First-principles data

We ran the Boltzmann equation for a metal (on r2SCAN's electron-phonon coupling, with PBEsol's spin-orbit correction) on Sc2Mg2Hf [I4/mmm] and found that its electron λ<sub>mfp</sub> (300 K, r2SCAN, any SOC correction applied) is 7.1 nm, its phonon contribution to the electrical resistivity at 300 K is 38.36 μΩ·cm, its r2SCAN square-wire resistivity ρ (w = 8 nm, T = 300 K, any SOC correction included) is 43.7 μΩ·cm, its electron transport relaxation time τ<sub>tr</sub> at 300 K (Drude model, r2SCAN, incl. any SOC correction) is 13.8 fs, its maximum-to-minimum directional resistivity ratio from r2SCAN with any spin-orbit coupling correction is 3.71 and its phonon-limited resistivity at 300 K along the most conductive direction (r2SCAN, with any spin-orbit correction) is 29.02 μΩ·cm.

When alpha-zirconium monosilicide [Pnma] is calculated with phonons alone in r2SCAN, at 300 K, the electron λ<sub>mfp</sub> (300 K, r2SCAN, any SOC correction applied) is 17.1 nm and the ρ<sub>ph</sub>(300 K) from r2SCAN with any SOC correction is 19.72 μΩ·cm.

We ran phonons alone in r2SCAN, at 300 K on titanium arsenide (TiAs) [P6<sub>3</sub>/mmc] and found that its electron λ<sub>mfp</sub> (300 K, r2SCAN, any SOC correction applied) is 6.8 nm and its ρ<sub>ph</sub>(300 K) from r2SCAN with any SOC correction is 36.56 μΩ·cm.

When Sc<sub>6</sub>N<sub>5</sub> [C2/m] is calculated with phonons alone in r2SCAN, at 300 K, the electron λ<sub>mfp</sub> (300 K, r2SCAN, any SOC correction applied) is 14.4 nm and the phonon contribution to the electrical resistivity at 300 K is 19.15 μΩ·cm.